Crystal  Space group  Functional  Remark  Calculated band gap [eV]
orthorhombic PbDy2S4  No. 62  HSE  4f levels left out  2.85